Crystal & Symmetry & Case & Theory & Remark & Direction-averaged hole mass m$_{h}$ (harmonic mean) [m_0] \\
\hline
Al1 Ca2 O6 Ta1 & No. 87 & at 4 GPa & DFT (LDA) & doubtful & 1.924 \\